crystal & space group & case & functional & density of states within about 0.2 eV of the Fermi energy [states/eV per atom] \\
\hline
Cd$_3$Al$_2$Si$_3$C$_2$ & P-6m2 & P = 3 GPa & GGA-PBEsol & 0.401 \\